## GaMn3 (P63/mmc)
SevenNet-0 (machine-learned potential) results
enthalpy of formation: 0.01 eV/atom

## AsGa2P (11-20) surface (R3m), 7.8 Å film
PET-OMat-S (machine-learned potential) results
specific surface energy: 0.62 J/m²

## monoclinic diarsenic tritelluride, two-dimensional (2D) nanosheet, 1 layer
PBE+D3(BJ) results
cleavage energy Ecl: 0.57 J/m²

## HfSSnTe3 (Pm)
r2SCAN+D3(BJ) results
density of states within about 0.4 eV of the Fermi energy: 0.248 states/eV per atom

## S4Se2Sn2Ti (Cm)
GGA-PBE results
remark: doubtful: it includes the strain energy of another functional's geometry
enthalpy of formation: -0.60 eV/atom

## Li2NbBiO6 (R-3)
HSE06@PBE results
calculated min. direct gap: 3.082 eV

## Bi2Sb2SeSTe4, Sn substituting for Sb (site 2 of 2) in a sheet, 1 in 4
GGA-PBE results
remark: doubtful: the moment doesn't fit the electron count, so bands are partly filled on this k-mesh
net magnetic moment of the simulation cell (spin only): 0.548 μ_B
maximum local spin moment: 0.066 μ_B

## MgZn5O6 (Cm), Sn substituting for Zn (site 1 of 5), 1 in 15
GGA-PBEsol results
substitutional energy: 1.35 eV

## Sn4Se3S5 (Cm), sheet, 1 layer
HSE06@PBE results
remark: doubtful
conduction band minimum below the vacuum level: 5.11 eV

## AlGaSb2 (11-20) surface (P3m1), 4.4 Å film
r²SCAN results
conduction band minimum below the vacuum level: 3.78 eV

## zirconium titanate (Pmma), vanadium-on-titanium substitution, 1 in 8
GGA-PBEsol results
substitutional energy: 2.57 eV

## BiSSbTe2 (R3m)
PBE+D3(BJ) results
calculated VBM–CBM gap: 0.39 eV

## Al2RhRu (110) surface (P4/mmm), 6.4 Å film
GGA-PBE results
specific surface energy: 2.12 J/m²

## GeHfO8SiZr (P2)
DFT-LDA results
electron effective mass: 0.67 m_0

## ilmenite-type zinc tin trioxide (10-11) surface (R-3), 8.9 Å film
PBE+D3(BJ) results
specific surface energy: 1.87 J/m²

## Hg3SeTe5Zn3 (P3m1), neutral hydrogen interstitial (H_i), 36-atom cell
GGA-PBEsol results
maximum atomic displacement in the host lattice: 1.383 angstrom